{"formula": "monoclinic HfO2", "case": "Ta-for-Hf substitution complexed with a C-for-O substitution, charge +2, spin 1/2, on the O site with 3 Hf at a mean 2.08 Å, about C1 symmetry, nucleus: O with 1 C at 1.44 Å, 1 Ta at 2.19 Å and 2 Hf at 2.22 to 2.23 Å, 1.44 Å from the atom with the most spin", "xc": "PBEsol on HSE06 geometries", "a_iso(¹⁷O) [MHz]": -4.96, "anisotropic ¹⁷O hyperfine coupling constant b (A∥ = a + 2b) [MHz]": -12.1, "¹⁷O quadrupole coupling constant [MHz]": -6.42, "spin density integrated over the atom's Voronoi cell [electrons]": 0.076}
{"formula": "rutile TiO2", "sg": "P42/mnm, No. 136", "case": "Mg-for-Ti substitution complexed with a F-for-O substitution, charge 0, spin 1/2, about C1 symmetry, nucleus: O with 3 Ti at 1.93 to 2.00 Å, 2.71 Å from the atom with the most spin, mean of 2 alike", "xc": "HSE06 hybrid DFT", "remark": "this charge is never the stable one", "a_iso(¹⁷O) [MHz]": -3.62, "anisotropic ¹⁷O hyperfine coupling constant b (A∥ = a + 2b) [MHz]": -3.82, "¹⁷O quadrupole coupling constant [MHz]": 1.62, "EFG asymmetry (Vxx − Vyy)/Vzz": 0.77, "spin density integrated over the atom's Voronoi cell [electrons]": 0.020, "PAW-sphere s spin population of the atom [electrons]": 0.001}
{"formula": "alpha-Al2O3", "case": "N-for-O substitution complexed with a F-for-O substitution, charge +1, spin 1/2, about C1 symmetry, nucleus: O with 4 Al at 1.85 to 2.03 Å, 2.72 Å from the atom with the most spin", "xc": "HSE06 hybrid DFT", "a_iso(¹⁷O) [MHz]": -13.4, "anisotropic ¹⁷O hyperfine coupling constant b (A∥ = a + 2b) [MHz]": -6.72, "¹⁷O quadrupole coupling constant [MHz]": 2.35, "EFG asymmetry (Vxx − Vyy)/Vzz": 0.59, "spin density integrated over the atom's Voronoi cell [electrons]": 0.038, "PAW-sphere s spin population of the atom [electrons]": 0.002}
{"formula": "α-quartz SiO2", "sg": "P3221", "case": "Ga on Si's site next to S on O's site, charge 0, spin 1/2, about C1 symmetry, nucleus: O with 1 Si at 1.59 Å and 1 Ga at 1.79 Å, 2.89 Å from the atom with the most spin", "xc": "PBEsol on HSE06 geometries", "a_iso(¹⁷O) [MHz]": -12.4, "anisotropic ¹⁷O hyperfine coupling constant b (A∥ = a + 2b) [MHz]": -14.0, "¹⁷O quadrupole coupling constant [MHz]": -4.11, "spin density integrated over the atom's Voronoi cell [electrons]": 0.088}